Calculated properties

We ran r2SCAN with HSE06 band edges on an Er3Si5 contact to BAs (001) (remark: this method failed a lab check: a barrier's change between two contacts on one III–V crystal; this method failed a lab check: a barrier's change between two nitrides or other such compounds on Si or Ge; 4f levels left out) and found that its electron barrier height is 1.25 eV and its hole barrier height is 0.507 eV.

We ran r2SCAN+rVV10 with HSE06 band edges on Pb(111) on BaO(001) (rock salt structure) and found that its electron barrier height is 1.43 eV.

When a MoSi2 contact to BAs (110) is calculated with r2SCAN with HSE06 band edges (remark: this method failed a lab check: a barrier's change between two contacts on one III–V crystal; this method failed a lab check: a barrier's change between two nitrides or other such compounds on Si or Ge), the electron barrier height is 1.60 eV and the hole barrier height is 0.164 eV.

We ran r2SCAN+rVV10 with HSE06 band edges on TaC (100) [Fm-3m] deposited on Ca3BiN (100) [Pm-3m] (remark: this method failed a lab check: a barrier's change between two metals on one substrate) and found that its electron barrier height is 0.629 eV.

When Pb (111) on top of LaInO3 (100) (orthorhombic perovskite structure) is calculated with r2SCAN+rVV10 with HSE06 band edges, the electron barrier height is 1.18 eV.

When W (100) [Pm-3n] deposited on Bi2MgO6 (100) [P42/mnm] is calculated with r2SCAN+rVV10 with HSE06 band edges (remark: this method failed a lab check: a barrier's change between two metals on one substrate), the electron barrier height is -1.32 eV and the hole barrier height is 2.38 eV.

We ran r2SCAN+rVV10 with HSE06 band edges on Dy (10-11) [P63/mmc] deposited on Zr2N2S (10-10) [P63/mmc], coincidence cell 2 (remark: this method failed a lab check: a barrier's change between two metals on one substrate; 4f levels left out) and found that its electron barrier height is 0.0559 eV and its hole barrier height is 1.38 eV.

When Al (100) [Fm-3m] deposited on Ca4As2O (001) [I4/mmm] is calculated with r2SCAN+rVV10 with HSE06 band edges (remark: this method failed a lab check: a barrier's change between two metals on one substrate), the electron barrier height is 0.732 eV and the hole barrier height is 1.13 eV.